* ScRhCuSi2 in F222: AM05 calculated electronic band gap 0.0 eV
* Cu2ScSi2 in I4/mmm: DFT (r2SCAN) calculated electronic band gap 0.0 eV
* AlBN2 in P-4m2, at 7.5 GPa: LAK calculated electronic band gap 3.6 eV
* W7Cr2V3 in Immm, (100) in-plane biaxial strain of +3.6%, no out-of-plane cell relaxation: hybrid DFT (HSE06) calculated electronic band gap 0.0 eV
* MgBaO2 in P3121: WC calculated electronic band gap 3.2 eV
* ZnSnS2 in R3m: hybrid DFT (HSE06) calculated electronic band gap 1.6 eV
* CaMgRa2Se4 in P2/m, using the Ba2MgCaSe4 cell parameters: DFT-PBEsol calculated electronic band gap 1.5 eV
* Sc4CSe3 in Cmmm: hybrid DFT (HSE06) calculated electronic band gap 0.0 eV